First-principles data

compound  symmetry  case  method  remark  result
amorphous phase of InGaZnO4 (3 K/ps quench)  -  O atom (neighbours Zn at 2.03 Å (which has 5 O), In at 2.11 Å (5 O), In at 2.19 Å (6 O), Zn at 2.21 Å (5 O)), pristine, quenched model 5, 1 eV broadening, energies calibrated against the measured ZnO peak  r²SCAN with a full core hole  such values missed their lab check; a learned potential made the glass  O K-edge absorption onset at a cross section of 0.25 Mb 531.27 eV; centroid energy of the O K-edge absorption spectrum between 528 and 548 eV 538.33 eV; E_peak (O K-edge XAS, peak 1 of 4) 532.8 eV; energy of the 2nd of 4 maxima in the oxygen K-edge X-ray absorption spectrum 535.6 eV; position of the 3rd of 4 oxygen K-edge X-ray absorption peaks 539.5 eV; O K-edge XAS peak position (4th of 4 peaks) 546.7 eV
gas-phase silylation Pt(acac)2 + SiHCl3 → Pt(SiCl3)(acac) + Hacac, with Hacac as the enol form of acetylacetone  -  Hacac: acetylacetone (enol), acac: acetylacetonate  PW6B95-D3(BJ)//ωB97X-D3(BJ)  not checked against measurements; an atom bridges the metal and another atom in the product  ΔrH(298 K) 35.7 kJ/mol
cubic ordered AlSb0.75As0.25  P-43m, No. 215  Ca incorporated on the Al sublattice (CaAl), alloy with an ordered atomic arrangement  DD-RSH-CAM  not converged with the cell's size; spin-orbit coupling matters here, and is left out; this method missed its lab check  acceptor level (0/−1) above Ev 0.25 eV; acceptor level (0/−1) below Ec 1.23 eV
the reaction Si2H6* → 2 SiH3* on Si-terminated C54-TiSi2(111) precovered with 5.9 I per nm²  -  1.36 nm² cell  r²SCAN+rVV10//rev-vdW-DF2  the same calculation in rev-vdW-DF2 missed its lab check on clean surfaces' barriers; the layer has a lower arrangement that the search missed; the saddle has no imaginary mode on a rigid slab; the surface itself rearranges; the layer rearranges into a higher form than its reference, and a lower one may exist  forward activation barrier from the adsorbed reactant 1.24 eV; transition-state energy referenced to the vapor-phase reactant 0.91 eV
cubic CoSi2  Fm-3m, No. 225  random substitution of cobalt by zinc, 9% of Co sites, equivalent to 2.9 per 100 total lattice sites  PBEsol  -  D_calc 5.04 g/cm^3; relative volume difference from the pristine crystal with the same number of sites (uncertain by 0.5 percentage points or more) 1.6 %
Hf(NH2)Br3* dissociation to Hf(NH)Br3* + H* on the HfN(100) surface exposing both Hf and N  -  -  RPBE//rev-vdW-DF2  this method puts whole depositions too far uphill  reaction energy with each species adsorbed separately -0.39 eV
aqueous-phase Ge–H bond breaking induced by NH2O⁻ in the GeH2(SiH3)–H cluster representing SiGe  -  with 3 extra explicit water molecules and 1 M etchant, via an associative route  ωB97M-V/SMD//B3LYP-D4  this method missed its lab check; the change with temperature is unreliable; ωB97M-V's barriers for Ge and SiGe are far above those from measured etch rates  activation free energy at 80 °C (largest rise from the reactants or any earlier minimum) 132.2 kJ/mol; log10 of the per-bond transition state theory rate in s⁻¹ at 80 °C in 1 M etchant -6.7
surface reaction ZrI(a) → Zr(a) + I(a) on Si-terminated ZrSi2(021), indexed with c < a < b  -  -  RPBE//rev-vdW-DF2  this method puts whole depositions too far uphill  reaction energy with each species adsorbed separately 0.68 eV
amorphous 3:2:1 indium-gallium-zinc oxide  -  O atom (neighbours Ga at 1.88 Å (which has 4 O), Ga at 1.93 Å (4 O), In at 2.13 Å (6 O); 1.45 Å from the defect) at an O vacancy (charge +2; the missing O was bonded to 1 In and 2 Ga; nearest metals Ga at 1.7 Å, In at 2.3 Å, Ga at 2.9 Å, Ga at 3.0 Å and In at 3.5 Å), spectrum broadened by 1 eV, photon energies calibrated using the experimental ZnO peak  LAK with a full core hole on r²SCAN geometries  not checked against measurements; a learned potential made the glass  maximum cross-section σ_max of the 1st of 3 O K-edge absorption peaks 1.26 Mb; O K-edge XAS peak cross-section (peak 2 of 3) 0.84 Mb; maximum cross-section of the 3rd of 3 peaks in the O K-edge absorption spectrum 0.32 Mb
monoclinic Ga2O3  -  defect pair of the O vacancy and C incorporated on the O sublattice (VO–CO), first O site 3-coordinate by Ga, mean 1.91 Å, second O site 4-coordinate by Ga, mean 2.01 Å, spin-only moments 0 μB (charge +2) and 1 μB (charge +1), charge +2 in a higher-lying local minimum  HISS  one charge is never the lowest (negative U); such values missed their lab check  emission bandwidth at 0 K for electron capture by a center of charge +2 0.54 eV
gas-phase dissociative ionization e⁻ + YCl2(OiPr) → YCl(OiPr)⁺ + Cl + 2 e⁻  -  -  CCSD(T)//ωB97X-D3(BJ)  not checked against measurements  thermochemical threshold at 0 K 11.23 eV
clean Re(0001)  -  ordered monolayer of the amine C6H7N (R-NH2 → RNH2*, R = phenyl), 4.36 molecules/nm², 2 per cell  optB88-vdW on rev-vdW-DF2 geometries  not checked against measurements; noisy by about 0.05 eV  Φ_bare 5.26 eV
polar orthorhombic (Pca21) HfO2 with N on 3.12% of the anion sites and compensating vacancies on 1.56% of the O sites  -  clamped to the polar phase's (001) plane at 0% biaxial strain, in its own lowest orientation, Hf32O61N2 cell  r²SCAN+rVV10  -  average QTAIM atomic charge of Hf 2.71 e; average QTAIM atomic charge of O -1.37 e; average QTAIM atomic charge of N -1.74 e
wz-AlN:In,Gd with 8.33% In and 8.33% Gd as percentages of all cation sites  -  zero external stress, single Al40In4Gd4N48 SQS cell, concerted ferroelectric switching via layered hexagonal geometry  HSE06 on r²SCAN+rVV10 geometries  not checked against measurements  polarization switching barrier 276.7 meV per formula unit
baddeleyite-type HfO2  -  defect pair of Sn incorporated on the Hf sublattice and Lu incorporated on the Hf sublattice (SnHf–LuHf), charge -1, atom: Lu with 7 O at 2.15 to 2.35 Å, part of the defect  r²SCAN ΔSCF  such values missed their lab check, which had only other elements  Lu 4d XPS chemical shift vs. Lu on the Hf site (q = -1) 0.08 eV; initial-state contribution to the Lu 4d core-level shift relative to substitutional Lu on the Hf site in charge state -1 0.07 eV; final-state component of the Lu 4d CLS (vs. Lu_Hf with q = -1) 0.01 eV
cleavage of the W–O bond by aqueous OH⁻ in the WO2(OH)-OWO2OH cluster model of WO3  -  hydrolytic pathway, 1 M etchant, 4 added explicit waters  ωB97M-V/C-PCM//B3LYP-D4  this method missed its lab check; the metal has fewer neighbors than in many solids, so may react far more easily than its film; the metal may hold too few waters; ωB97M-V's barriers on metals are below measured ones; forms with a further bridge, which can be much lower, were left out  activation free energy at 25 °C (largest rise from the reactants or any earlier minimum) 34.4 kJ/mol; log10 of the per-bond transition state theory rate in s⁻¹ at 25 °C in 1 M etchant 6.8